Simulation summary

formula; space group; theory; volume [Å³ per atom]
cubic Zr3Co4Sn; #229; r²SCAN; 16.1